Simulation summary

divanadium pentasulfide (V2S5) (No. 164) by r2SCAN+rVV10 => area-normalized exfoliation energy 17.2 meV/Å²
WSiO5 (No. 87) by DFT-HSE06 => calculated direct gap Eg^dir 3.54 eV
TbB2C2 (No. 127) by DFT-r2SCAN => ΔHf -0.55 eV/atom
ScBaSi (No. 129) by r2SCAN+rVV10 => average formation energy E_f for a vacancy set 1.42 eV
GeSi3C4 (No. 31) by DD-RSH-CAM with spin-orbit coupling => calculated band gap 3.44 eV
Ti2V4C5 (P3112), dilute Cu solute by DFT-r2SCAN => dissolution energy of copper 3.34 eV, Cu solution enthalpy at saturation 3.34 eV, Cu impurity relaxation volume Ω_rel 2.0 Å3, ΔH_sol(saturation) − ΔH_sol(elemental reference) 0.00 eV
AgPS3 (C2/m) by an optimally tuned hybrid (PBE-based, with a spin-orbit correction) => excess of the minimum direct energy gap over Eg as predicted by the optimally tuned hybrid 0.29 eV
Pb3Te4 (No. 166) by r2SCAN+rVV10 => mean atomic volume 33.9 Å³/atom
Sr4Ta2S9 (P321) by DFT-r2SCAN => magnetization M 0.00 μB per atom
GeSi7 (No. 121) by DFT-r2SCAN => calculated band gap 0.68 eV
Hg2Zr6C5 (No. 166) by DFT-r2SCAN => bulk modulus 157 GPa
(100) Sc2AsP surface (No. 141), slab: large by BEEF-vdW, on RPBE's structures => O adsorption energy (BEEF-vdW) -0.09 eV
Nb35MnN18 (No. 8) by DFT-PBEsol => modulus of rigidity (G) 134 GPa, Young's modulus 345 GPa
CoNbP (No. 62) by DFT-r2SCAN => maximum local moment m_max 0.74 μ_B, magnetisation μ0M 0.23 T, magnitude of the spin polarisation of the Fermi-level density of states 17 %, energy of the lowest non-ferromagnetic order relative to the ferromagnetic state 19 meV per magnetic atom
Y17Zr2N21 (Pmmm) by DFT-r2SCAN => flatness of the equilibrium crystal shape 3.82, proportion of the equilibrium particle surface occupied by the dominant facet type 71 %
Sn2LaSe2I3 (No. 63) by DFT-r2SCAN => crystal density 5.40 g/cm3, decomposition energy (negative if stable) 14 meV/atom, atomization energy per atom 3.51 eV/atom
TiNi7Y7LiF40 (No. 1) by r2SCAN+U => bulk modulus 90 GPa
Pt20Co10BP4 (No. 83) by DFT-r2SCAN => modulus of rigidity (G) 81 GPa, Young's modulus 217 GPa
InTlF4 (No. 15) by DFT-r2SCAN => ΔHf -2.56 eV/atom
(210) FeTcTi2 surface (No. 123) by DFT-r2SCAN => surface energy γ 2.71 J/m2
bismuth(III) carbonate (Bi2(CO3)3) (No. 167) by DFT-HSE06 => mean atomic volume 13.9 Å³/atom
ZnCd15Se16S16 (No. 146) by DFT-r2SCAN => crystal density 5.35 g/cm3, decomposition energy (negative if stable) 90 meV/atom, atomization energy per atom 2.64 eV/atom
PdRuIr2Te8 (P-1), (100) surface by r2SCAN+rVV10 => workfunction 4.92 eV
MnV2Te3 (P63/mcm) by DFT-r2SCAN => crystal density 6.33 g/cm3, decomposition energy (negative if stable) 24 meV/atom, atomization energy per atom 3.83 eV/atom